Computed values

Formula & Space group & Case & Theory & Relaxation volume difference ΔΩ$_{rel}$ (pair minus sum of isolated defects) [Å^3] & Greatest distance moved by a host atom [Å] & q$_{Bader}$(Al) [e] & Shortest aluminum-molybdenum distance [Å] & Displacement of Al from the ideal lattice site [Å] & q$_{Bader}$(P) [e] \\
\hline
Mo & #229 & Al-P pair (Al on Mo's site and P on Mo's site), 108-site supercell, 2.90 Å apart on lattice sites 2.73 Å apart, no shared host neighbours & r2SCAN meta-GGA & 0.8 & 0.06 & 1.04 & 2.75 & 0.02 & -1.04 \\